Calculated properties

Calculations on a (010)-oriented AgCdAlTe₃ surface (Cm) (top layer AgCdAlTe₃, then AgCdAlTe₃, from the bulk band edges) with HSE yield an electron affinity of 3.97 eV.

With HSE, we obtain for the (01-12) surface of B6P (R-3m) (ending in B over 2 B, from the bulk band edges) an electron affinity of 3.22 eV.

Calculations on a (111̄)-oriented Cu₂Ga₂Te₃Se surface (C2) (top layer CuTe, then GaTe, from the bulk band edges) with r2SCAN+rVV10 yield an electron affinity of 4.11 eV.

Calculations on a (100)-oriented Ba₂AlSbO₆ surface (Fm3̄m) (top layer Ba₂O₂, then AlSbO₄, from the bulk band edges) with r²SCAN yield an electron affinity of 1.12 eV.

Calculations on the (100) surface of Gd2OSe2 (Pnma) (ending in Se over Gd, from the bulk band edges) with HSE yield an electron affinity of 3.01 eV.

With r2SCAN+rVV10, we obtain for the (110) surface of GeF2 (Pnma) (ending in Ge over F, from the bulk band edges) an electron affinity of 2.75 eV.

Calculations on a (110)-oriented cadmium germanium nitride surface (I4̄2d) (top layer N, then CdGe, from the bulk band edges) with r²SCAN yield an electron affinity of 4.72 eV.

Calculations on a (101̄)-oriented calcium metaniobate surface (C2/m) (top layer O, then O and NbO, from the bulk band edges) with r²SCAN yield an electron affinity of 3.39 eV.